Computed values

PET-OMat-S (machine-learned potential) run on HfTiMnRh in P4mm, (110) surface, 8.7 Å film finished: surface energy = 2.1 J/m²
PET-OMat-S (machine-learned potential) run on V4W3Mn in P4/mmm, (110) surface, 6.4 Å film finished: surface energy = 2.8 J/m²
vdW-DF3-opt1 run on Au₅Ta(100) in C2/m, no. 12, 6.0 Å slab (remark: doubtful: it includes the strain energy of another functional's geometry) finished: surface energy = 1.2 J/m²
optPBE-vdW run on CoGe₂Ti(100) in P4/nmm, no. 129, 3.7 Å slab (remark: doubtful: it includes the strain energy of another functional's geometry) finished: surface energy = 1.3 J/m²